{"compound": "Ac2H4Te", "space_group": "R-3m", "method": "r²SCAN", "calculated least direct gap with spin-orbit coupling [eV]": 2.83}
{"compound": "Na₂O₆RaSi₂", "space_group": "P2₁", "method": "r²SCAN", "calculated least direct gap with spin-orbit coupling [eV]": 4.77}
{"compound": "Sb6O13", "space_group": "Imm2", "method": "r²SCAN", "calculated least direct gap with spin-orbit coupling [eV]": 2.75}
{"compound": "Cl₆HgRb₂Zr", "space_group": "R3̄", "method": "r2SCAN+rVV10", "calculated least direct gap with spin-orbit coupling [eV]": 2.52}
{"compound": "Cu₂Na₂S₄Th", "space_group": "C2/m", "method": "r²SCAN", "calculated least direct gap with spin-orbit coupling [eV]": 1.22}
{"compound": "Cs₃Na₂P₃Sn", "space_group": "Cmce", "method": "r2SCAN+rVV10", "calculated least direct gap with spin-orbit coupling [eV]": 1.56}
{"compound": "K₄Se₈Sn₃", "space_group": "Ccce", "method": "r2SCAN+rVV10", "calculated least direct gap with spin-orbit coupling [eV]": 1.81}
{"compound": "Ba₃F₈Pb", "space_group": "I4/mmm", "method": "r²SCAN", "calculated least direct gap with spin-orbit coupling [eV]": 5.43}
{"compound": "MoNa₂O₁₂Te₄", "space_group": "C2/c", "method": "r²SCAN", "calculated least direct gap with spin-orbit coupling [eV]": 2.84}
{"compound": "INaPbS", "space_group": "R3m", "method": "r2SCAN+rVV10", "calculated least direct gap with spin-orbit coupling [eV]": 2.08}
{"compound": "O₆RbTaU", "space_group": "Imma", "method": "r²SCAN", "calculated least direct gap with spin-orbit coupling [eV]": 1.73}
{"compound": "Ca₅Se₆Sn", "space_group": "C2/m", "method": "r2SCAN+rVV10", "calculated least direct gap with spin-orbit coupling [eV]": 2.41}
{"compound": "Cs3Sc3ZrTe8", "space_group": "R-3m", "method": "r2SCAN+rVV10", "calculated least direct gap with spin-orbit coupling [eV]": 0.35}
{"compound": "Ag₂Br₆LiTl", "space_group": "R3", "method": "r2SCAN+rVV10", "calculated least direct gap with spin-orbit coupling [eV]": 0.65}
{"compound": "BiFO", "space_group": "Pnma", "experiment": "BiFO (P4/nmm): band gap = 3.4 eV", "method": "r²SCAN", "calculated least direct gap with spin-orbit coupling [eV]": 3.46}
{"compound": "TlCuZrTe3", "space_group": "P21/m", "method": "r2SCAN+rVV10", "calculated least direct gap with spin-orbit coupling [eV]": 0.28}